formula & space group & functional & remark & result \\
\hline
ZrSi₂ & #63 & optB88-vdW//rev-vdW-DF2 & - & heat of formation at 298 K from harmonic phonons -0.584 eV per atom \\
θ-CuAl2 & I4/mcm & r²SCAN+rVV10//rev-vdW-DF2 & - & heat of formation at 298 K from harmonic phonons -0.156 eV per atom \\
V₈C₇ & #212 & rev-vdW-DF2 & not checked against measurements & heat of formation at 298 K from harmonic phonons -0.632 eV per atom \\
IrI₃ & #70 & r²SCAN+rVV10//rev-vdW-DF2 & not checked against measurements & enthalpy of formation at 298 K from solid Ir and I2 gas at 1 bar (harmonic approximation) -0.487 eV per atom \\